First-principles data

At the r2SCAN level, orthorhombic TaO2I [No. 63] shows a magnetization M of 0.00 μB per atom.
At the PBEsol level, tetragonal Zr32BC24N7 [No. 123] shows a magnetization M of 0.00 μB per atom.
According to r2SCAN, monoclinic CsGa4O(OH)3F8 [No. 8] has a V/N of 13.2 Å³ per atom.
At the r2SCAN level, TaMo7N12 [Cm] shows a magnetization M of 0.00 μB per atom.
At the r2SCAN level, interstitial H in Mg20Zn7Mn8O35 [R-3] shows an Eb of one added H atom of -2.32 eV, a lattice volume expansion due to a single hydrogen interstitial of 3.0 Å^3 and a ΔM_tot of the cell on adding one H atom of 1 μ_B.
According to r2SCAN, tetragonal Mn15FeV4N20 [No. 83] has a maximum local moment m_max of 3.52 μ_B, a net magnetization of 0.25 T, an abs((N_↑ − N_↓)/(N_↑ + N_↓)) at EF of 13 % and an energy of the lowest non-ferromagnetic order relative to the ferromagnetic state of -102 meV per magnetic atom.
At the r2SCAN level, ZrPd6Zn [P4/mmm] shows a V/N of 15.3 Å³ per atom.
At the r²SCAN+rVV10 level, orthorhombic Cu3VTe2Se2 [No. 35] shows a magnetization M of 0.00 μB per atom.
According to r²SCAN+U, trigonal Ni8Ge8Te7SeO48 [No. 149] has a maximum local moment m_max of 1.76 μ_B, a net magnetization of 0.00 T and an energy of the lowest non-ferromagnetic order relative to the ferromagnetic state of -6 meV per magnetic atom.
According to r2SCAN, monoclinic Nb10C7 [No. 12] has a V/N of 13.0 Å³ per atom.
At the RPBE level, orthorhombic W2CoB2(211) surface [No. 71] shows a DFT-RPBE adsorption energy E_ads of H of -0.61 eV, a DFT-RPBE adsorption energy E_ads of N of -1.01 eV and a RPBE adsorption energy difference E_ads(H) − E_ads(N) of 0.40 eV.
According to r²SCAN+rVV10, monoclinic AgGa15O16F16 [No. 5] (spin polarisation off) has an E_f of -2.35 eV per atom.
According to r²SCAN+rVV10, orthorhombic Ti20S21 [No. 44] has a V/N of 14.9 Å³ per atom.
According to band alignment (HSE06, as a correction to r²SCAN), monoclinic Ca2MgMn2(CN2)5(51-1) surface [No. 12] (against: CdTe) has an E_CBM − E_CBM(CdTe) at the HSE06 level of 3.29 eV, a hole barrier height Φh from CdTe (HSE06) of -0.67 eV and a minimum band offset relative to CdTe (HSE06) of -0.67 eV.
At the the study of adsorption in HSE06+D4 (starting from r²SCAN+rVV10's structures) level, tetragonal ordered In1.5Ga0.5S3(001) surface [No. 141] (slab: large) (remark: at this coverage) shows an adsorption energy ΔE_H calculated with HSE06+D4 of 0.94 eV.
According to r²SCAN+rVV10, tetragonal La2Pt2In(201) surface [No. 127] has an electron work function of 3.15 eV.